Crystal; Symmetry; Case; Functional; Remark; Result
Y3Sb2Se; P-3m1; (11-20) surface, 8.5 Å film; r2SCAN+D3(BJ)-ATM; -; calculated band gap Eg 0.0 eV
Co2IrMo; P4/mmm; Ag_Ir, 1 in 8; BEEF-vdW; -; "DOS near EF (about ±0.4 eV) 1.020 states/eV per atom; spin polarization near the Fermi level 1.73 %; total spin magnetic moment of the cell 5.245 μ_B; highest spin magnetic moment among all atomic sites 0.451 μ_B"
Ni6CoGe; Amm2; far pair; PBEsol+DMFT; -; "largest long-lived d-shell local moment in the paramagnetic state 1.239 μ_B; highest instantaneous on-site magnetic moment of the d electrons 1.744 μ_B"
Ag2Ga2S3O; C2; -; SevenNet-l3i5 (machine-learned potential); -; "isotropic aggregate VS 1.826 km s⁻¹; Debye temperature from elastic wave velocities 226.3 K"
Al3NiY3Ge2; P31m; Ge_Al[0], 27-atom cell; MS-B86bl; -; DOS near EF (about ±0.4 eV) 0.422 states/eV per atom
AuNaI3; C2/m; (010)-oriented surface, 8.1 Å film; WC; doubtful: it includes the strain energy of another functional's geometry; surface energy 0.1 J/m2
RuZr2Ge2; P4/mbm; (100)-oriented surface, 12.9 Å film; r2SCAN+D3(BJ); -; WF 4.0 eV
Cr2W3; P4/mmm; (110)-oriented surface, 4.3 Å film; HSE06 hybrid DFT; doubtful: it includes the strain energy of another functional's geometry; surface energy 3.6 J/m2
Sn6AuPd8; R-3; V_Sn[0], 30-atom cell; HSE06 hybrid DFT; -; DOS near EF (about ±0.4 eV) 0.338 states/eV per atom
potassium tetrachloroferrate(III) (KFeCl4); P21/c; -; r2SCAN meta-GGA; doubtful; average electron effective mass 7.40 m₀
MnTlCs2Cl6; Fm-3m; (110)-oriented surface, 14.9 Å film; HSE12s; doubtful: this k-mesh is coarse for a metal; WF 6.3 eV
WC-type tungsten mononitride; -; Ru_W, 1 in 18; PET-MAD-S 1.6 (machine-learned potential); -; ΔE_sub 0.6 eV
HfNiSi2; P4/nmm; (100) surface, 3.7 Å film; r2SCAN meta-GGA; -; WF 4.6 eV
Zn2Ir3La; P6/mmm; B_i[0], 36-atom cell, from the pure elements; N12; doubtful: it includes the strain energy of another functional's geometry; formation energy -0.1 eV
CaCs2Cl2I2; I4/mmm; -; DFT (PBEsol); -; average electron effective mass 0.46 m₀
Al2Y4La; R-3m; (10-11)-oriented surface, 9.0 Å film; r2SCAN meta-GGA; -; "⟨dNN⟩ 2.947 angstrom; vertical distance between the film's topmost and bottommost nuclei 7.491 angstrom; shortest interatomic distance 2.648 angstrom"